First-principles data

When the gas-phase protolysis TiHCpCl2 + H2 → TiH2CpCl + HCl is calculated with r2SCAN-D4//ωB97X-D3(BJ) (remark: the same calculation in ωB97M-V missed its lab check on activation energies; the saddle lies below the separated products), the enthalpy of the singlet transition state relative to the separated reactants at 298 K is 176.0 kJ/mol.

When the Sc–H complex (Sc$_\text{Hf}$–H$_\text{i}$) in monoclinic HfO$_2$ (P2$_1$/c, monoclinic) (charge -1, spin 1/2, about C1 symmetry, nucleus: Sc with 7 O at 2.10 to 2.23 Å and 1 H at 2.38 Å, part of the defect, 4.14 Å from the atom with the most spin) is calculated with PBEsol on HSE06 geometries (remark: transition-metal guests' couplings missed their lab check; this charge is never the stable one), the isotropic ⁴⁵Sc hyperfine coupling constant A$_{iso}$ is -1.37 MHz and the b(⁴⁵Sc) (where A$_∥$ = a + 2b) is -1.17 MHz.

When the N–N complex (N$_\text{i}$–N$_\text{i}$) in AlN (charge -1, spin 1/2, about C1 symmetry, nucleus: N with 2 N at 1.33 to 1.43 Å and 2 Al at 1.80 to 2.04 Å, part of the defect, 1.33 Å from the atom with the most spin) is calculated with HSE06, the smallest-magnitude principal value of the ¹⁴N hyperfine tensor is -6.05 MHz, the intermediate-magnitude principal value of the ¹⁴N hyperfine tensor is -6.98 MHz, the principal ¹⁴N hyperfine coupling constant of largest magnitude is 30.9 MHz and the core contribution to A$_{iso}$(¹⁴N) is -11.8 MHz.

When the reactant complex of the gas-phase insertion IrCl(CO)3 + SiF2 → Ir(SiClF2)(CO)3 (singlet) is calculated with PBE0-D3(BJ)//ωB97X-D3(BJ) (remark: not checked against measurements), the enthalpy at 298 K with respect to the infinitely separated reactants is -91.6 kJ/mol.

We ran a collision-limit estimate on CCSD(T)//PBE0-D3(BJ) with Lindemann falloff on the gas-phase reaction cyclo[C(CO)CHCHCHCH] → cyclo[CCHCHCHCH] + CO (remark: not checked against measurements; the products need a change of spin) and found that its log10 of the upper limit to the rate constant in s⁻¹ at 300 °C in 100 Pa of N$_2$ is -7.9.

When the reaction AsH3(g) + H* → AsH2* + H2(g) (exchange with a surface group; the two bonds swap partners) at a surface Sn atom next to Ge on hydrogen-passivated germanium (001) surface with 2×1 periodicity (2.56 nm² cell) is calculated with transition-state theory on ωB97M-V//r2SCAN+rVV10 (remark: not checked against measurements), the log10 of the reaction rate per free site in s⁻¹ from the gas at 1 Torr and 300 °C is -12.6, the log10 of the reaction rate per free site in s⁻¹ from the gas at 1 Torr and 400 °C is -10.3, the log10 of the reaction rate per free site in s⁻¹ from the gas at 1 Torr and 500 °C is -8.6, the lg(k/s⁻¹), adsorbed state → TS, at 300 °C is -4.8, the lg(k/s⁻¹), adsorbed state → TS, at 400 °C is -2.3 and the lg(k/s⁻¹), adsorbed state → TS, at 500 °C is -0.4.

We ran r2SCAN on an O atom (bonded to 1 In and 3 Zn; 2.82 Å from the defect) at an O vacancy holding two H (charge 0; as two H on metals; the missing O was bonded to 4 Zn; nearest metals Zn at 1.8 Å, Zn at 2.1 Å, Zn at 2.4 Å, Zn at 2.8 Å and Ga at 3.4 Å) in amorphous In-Ga-Zn-O (In:Ga:Zn = 1:3:6) (remark: not checked against measurements; a learned potential made the glass; with the core hole its sign may differ) and found that its O 1s binding energy shift in the initial-state approximation, relative to the O mean in the pristine film is -0.51 eV and its O 1s binding energy shift without final-state effects, relative to the same atom in the absence of the defect is -0.02 eV.

When a near-interface V_Ga for SiO$_2$ on polar-face Al$_{0.25}$Ga$_{0.75}$N (5.8 Å into the Al0.25Ga0.75N from interface 1, the metal face, (0001), of Al0.25Ga0.75N against SiO2, at a site bonded to 4 N) is calculated with HSE06 (remark: one site in one model; the defect moves or rebonds away from this site; this method missed its lab check), the isotropic 14N hyperfine parameter at the most spin-polarized atom in charge state +2 is 53.1 MHz.